Calculated properties

Compound; Space group; Method; Computed least direct gap [eV]
ZrTi2O6; P1; r²SCAN+U; 3.30